vacuum-separated HfO₂ (100) slab containing 6 cation layers and constructed from the monoclinic structure (space group P21/c), O → NH substitution, 1 per 27 Å² on each side; one-shot HSE06 on r²SCAN+rVV10 orbitals and geometries (remark: not checked against measurements; sensitive to the arrangement of H; the k-mesh can miss a band edge); ionization energy averaged over both surfaces 6.84 eV; mean electron affinity of the two faces 1.59 eV; calculated band-gap energy (counting any surface states) 5.25 eV
otherwise H-covered Si(001)-2×1 with rebonded SB steps, reaction SnCl4(g) → SnCl3* + Cl* (dissociative adsorption) at two neighbouring rebonded atoms at a step's foot (bare Si and bare Si), 4.73 nm² cell; r²SCAN+rVV10; ZPE contribution to the overall reaction energy, from the separated reactants to the product 0.03 eV
a-Al₂O₃ on monolayer WSe₂, mean line of the regular W atoms inside the monolayer WSe2 in a stack; r²SCAN ΔSCF on HSE06+D3(BJ) geometries (remark: one small model of the interface); core-level W 4f7/2 binding energy (from the valence band maximum of monolayer WSe2, calibrated to one measured line) 31.59 eV
vacant O site in amorphous In–Zn oxide (In:Zn = 1:1), S2 (162-atom structural model); HISS + transition-state theory with r²SCAN prefactors (remark: a learned potential made the glass; not checked against measurements; the highest saddle's energy is only estimated); activation energy for defect diffusion (charge +2, 100–400 °C) 1.42 eV; log10 of the diffusion prefactor in cm²/s (charge +2, 100 to 400 °C) -2.6
W (Im3̄m), B bound to a monovacancy, exposed to B₂H₆ and H₂ at 1 bar each, equilibrium vacancy population, compound formation suppressed; PBEsol on rescaled r²SCAN geometries (remark: not checked against measurements); log₁₀ ceq (dissolved B atoms per host atom, T = 100 °C) -27.5; log₁₀ ceq (dissolved B atoms per host atom, T = 400 °C) -12.3; log₁₀ ceq (dissolved B atoms per host atom, T = 800 °C) -5.2
amorphous In-Ga-Zn oxide (In:Ga:Zn = 1:1:2), In atom (bonded to 5 O; to 6 O without the defect; 3.50 Å from the defect) at an O vacancy (charge 0; the missing O was bonded to 2 In and 2 Zn; nearest metals Zn at 1.7 Å, In at 1.8 Å, In at 2.5 Å, Zn at 2.6 Å and Zn at 3.5 Å); r2SCAN (remark: not checked against measurements; a learned potential made the glass; with the core hole its sign may differ); initial-state chemical shift of the In 1s binding energy from its mean in the defect-free film 0.38 eV; change in the atom's initial-state In 1s binding energy on introducing the defect 0.39 eV
SiOCH, modeled as methylated amorphous SiO₂ with 2.8 Si-CH₃ and 1.4 OH per nm², reaction Si(OH)(OtBu)3 → C12H27O4Si* + H* (by O-H scission, opening one of the surface's Si-O bonds; Si(OH)(OtBu)3 = tris(tert-butoxy)(hydroxy)silane), 1.45 nm² surface unit cell; optB88-vdW//r²SCAN+rVV10 (remark: not checked against measurements; one patch of a glass that a learned potential made; the slab may have a lower form); energy of the adsorbed products relative to the separated reactants, with surface annealing -2.06 eV
O-site F dopant in a-InGaZnO₄, O site, original bond lengths Ga–O 1.90 Å, Zn–O 2.13 Å, In–O 2.18 and 2.25 Å; DD-PBE0 (remark: a learned potential made the glass; not checked against measurements; one site in one model); ΔE_rxn of O vacancy filling (½F₂ reference, charge 0 → +1, EF = EC, negative when favored) -4.15 eV; ΔE_rxn of O vacancy filling (½F₂ reference, charge +2 → +1, EF = EC, negative when favored) -5.03 eV
α-Al2O3 (R-3c), Mo on Al's site, in its lowest form at each charge; HSE06 (remark: the supercell may bias an open shell's anisotropy; not checked against measurements); hydrostatic strain-induced shift in formation energy for charge state q = 0 at ΔV/V = -1.5% 223 meV; hydrostatic strain-induced shift in formation energy for charge state q = 0 at ΔV/V = +1.5% -215 meV; change in defect formation energy at -2% biaxial strain in the (001) plane for charge state 0 485 meV; change in defect formation energy at +2% biaxial strain in the (001) plane for charge state 0 -477 meV; strain-induced shift in formation energy for charge state q = 0, uniaxial stress along [100], ε = -1% 84 meV; strain-induced shift in formation energy for charge state q = 0, uniaxial stress along [100], ε = +1% -85 meV
SiO2 on Si(110), Si atom (bonded to 3 O at 1.60 to 1.65 Å and 1 Si at 2.31 Å; 1.3 Å from the defect's centre; 2.1 Å into the amorphous SiO2 from the interface) at an O vacancy (charge 0; 2.5 Å into the amorphous SiO2 from the interface) in a stack; HSE06 ΔSCF (remark: atoms' shifts narrowly missed their lab check; one small model of the interface; the frozen core made Si's shifts 12% too large in test molecules); Si 2p core-level shift relative to the same atom in the defect-free structure -0.77 eV
adsorbed CH₂NH on Al-terminated Al₃Ta(110); detailed balance with unit sticking on r²SCAN+rVV10//rev-vdW-DF2 (remark: the same calculation in rev-vdW-DF2 missed its lab check on binding energies); log10 of the rate constant for desorption in s⁻¹ at 200 °C 0.8; log10 of the rate constant for desorption in s⁻¹ at 300 °C 3.8; log10 of the rate constant for desorption in s⁻¹ at 400 °C 5.8
regular O atom near the a-SiO₂/a-InGaZnO₄ interface, 5.6 Å into the amorphous SiO2 from interface 1, total charge +1, reaction: O-H → H on another O, sought towards the channel's middle; HSE06 (remark: one path at one site in one model; the products have a lower arrangement; not checked against measurements); Ea,rev 0.62 eV; reaction energy, ΔE -0.24 eV
a single Cu adatom on Cu(111) with a quarter monolayer of S; RPBE (remark: the same calculation in r2SCAN+rVV10 missed its lab check on metal adatoms; the added element's arrangement is assumed); ΔE_ads from the free atom (negative = exothermic) -2.891 eV
β-Si₃N₄(0001) with 6.0 NH₂/nm² and 6.0 NH/nm², band of the antisymmetric Mo-Cl stretch of Cl bonded to Mo (mixed with the skeletal bend at Mo bonded to three Cl and two N; skeletal bend at Si bonded to four N; one mode per cell) at the reacting site after the step N-MoCl4* + NH3 → N-MoCl3(NH2)* + HCl (earlier: MoCl5 binds at N-H and loses Cl as HCl; one surface proton had also moved), 1.5 nm² supercell; r²SCAN+rVV10 (remark: the product may have lower forms); average bond length for the stretching mode 2.378 Å; longitudinal Cartesian force constant between the bonded atoms 7.9 eV/Å²
Ru(0001) surface with a 1/4 ML p(2×2) oxygen adlayer in hcp hollow sites, C atom (bonded to 3 H and C; 1.6 Å above the adsorbate-free surface's top heavy atom) of intact adsorbed C2H6, surface concentration Γ = 0.99 nm⁻²; r²SCAN on r²SCAN+rVV10 geometries; Bader charge on C in the ground state -0.04 e; QTAIM charge of C in the presence of the core hole, including the hole's charge -1.11 e; Bader electron gain ΔN of the adsorbate in response to core ionization (overestimates the transferred charge) 0.31
B–Cl bond scission of BCl* to B* + Cl* over Rh(211); optB88-vdW//rev-vdW-DF2 (remark: the same calculation in rev-vdW-DF2 missed its lab check); ETS − EIS, with the adsorbed reactant as initial state 0.31 eV